Calculations on Rh substituting for Si at the 30° Shockley partial in silicon (Fd$\bar{3}$m) (Burgers vector 1/6⟨112⟩, line along ⟨110⟩, glide plane (111), core structure: glide set, with its core atoms paired along the line, one defect per 15.4 Å of line) with DFT (r2SCAN) (remark: this method missed its lab check) yield an E$_b$ to the dislocation (E$_b$ > 0 attractive), E$_F$ at midgap, q$_{core}$ = -1, q$_{bulk}$ = +1 of 0.67 eV, a dislocation binding energy of the defect with charge +1, positive if attractive of 0.23 eV, a dislocation binding energy of the defect with charge 0, positive if attractive of 0.57 eV and a dislocation binding energy of the defect with charge -1, positive if attractive of 1.04 eV.